Calculated properties

Compound	Symmetry	System	Method	Calculated E_gap [eV]	experiment
Zr6MnSn2	P-62m	at 6 gigapascals	DFT (LDA)	0.0	-
MgCd2Hg2Te5	Imm2	+1.5% isotropic strain within the (001) plane	GW (G₀W₀@r2SCAN)	0.9	-
HgGaBr4	P-1	+4.5% biaxial strain in the (001) plane	GW (G₀W₀@PBE)	4.3	-
CoPt2Pd	P4/mmm	ferromagnetic alignment	WC	0.0	-
Y2Pt2In	Immm	-	DFT-PBEsol	0.0	-
Al6TeO12	R-3	-	DFT-r2SCAN	4.4	-
Ba3Hf2O7	I4/mmm	-	DFT-HSE06	5.2	-
In2O2Te	I4/mmm	with the lattice vectors of Bi2O2Te	HSE12	0.0	-
2H-YCuO2	P6_3/mmc	-4.5% isotropic strain within the (0001) plane	r2SCANh	3.7	unstrained YCuO2 (phase not stated): optical gap 3.5 eV
Na2LiWO3Cl3	R3	-	DFT (LDA)	3.2	-
HfZrMo4O16	Pm	-0.8% isotropic strain within the (001) plane	DFT-HSE06	4.7	-
Cs2TaOBr5	I4mm	-	DD-RSH-CAM	4.7	-
Ni4CuAl3	P4/mmm	-	MS-B86bl	0.0	-
WMoS3Se	-	sheet, -1% uniaxial strain in its plane, at right angles to a shortest lattice vector	DFT-HSE06	2.2	-
HfGe3O8	P-1	P-1 order with 46% unlike pairs	DFT-HSE06	4.6	-
MgZnO2	Pm	-	PBEsol+D3(BJ)	1.9	Mg0.5Zn0.5O (alloy): band gap 4.5 eV (film)